| Formula | Space group | Case | Functional | Remark | Electron capture barrier Eb (classical, CCD, initial charge state q = -2) [eV] | Eb (Marcus), electron capture, q = -2 [eV] |
|---|---|---|---|---|---|---|
| ordered Hf0.5Zr0.5O2 | Pc, no. 7 | hafnium-site silver, N↑ − N↓ equivalent to 1 μB at q = -2 and 0 μB at q = -3 | HISS | such barriers missed their lab check, and real ones can be far lower | 0.78 | 0.79 |